First-principles data

monoclinic ordered In0.4Al0.6P (space group Cm), neutral Al vacancy (site 1 of 3), 30-atom cell, from the pure elements | r2SCAN meta-GGA | defect formation energy 4.41 eV
Ni2Zr2Ge3 (space group Cmcm), (010) surface, 8.5 Å film | r2SCAN meta-GGA | work function 4.27 eV
(010)-oriented monoclinic AgAuK2S2 surface (space group C2/m), 12.6 Å film | HSE06 hybrid DFT | electron affinity 2.19 eV
orthorhombic HLa2LiO3 (space group Immm) | HSE06 hybrid DFT | calculated widest gap near the Fermi level 3.152 eV | calculated gap between filled and empty levels 3.152 eV
tetragonal NbSiY (space group P4/nmm), Ta-on-Nb substitution, 1 in 8 | PET-OMat-S (machine-learned potential) | substitution energy 0.08 eV
monoclinic CoMnNiSe3 (space group P2_1/m), nanosheet, 2 layers | rVV10 (remark: doubtful) | calculated band gap 0.00 eV
Fe4PdNi5 (space group Pmmm), (110) surface, 8.2 Å film | HSE03 | calculated band gap 0.00 eV
tetragonal Ag3Pt (space group I4/mmm) | HSE12s+SOC | calculated band gap 0.00 eV